Simulation summary

According to r2SCAN meta-GGA, Sc2IrPdAl4 in Amm2 has a mean Bader basin volume V_Bader of Sc of 11.6 Å3, a mean Bader basin volume V_Bader of Ir of 36.7 Å3, a mean Bader basin volume V_Bader of Pd of 31.2 Å3 and a mean Bader basin volume V_Bader of Al of 11.7 Å3.
At the r2SCAN meta-GGA level, Mg4NiIr in P4/mmm shows a volume-specific absorption cross-section σ_abs/V of a small sphere in H₂O (400–700 nm) of 16 μm²/μm³ and a volume-specific absorption cross-section σ_abs/V of a small sphere in H₂O (700–1350 nm) of 7.1 μm²/μm³.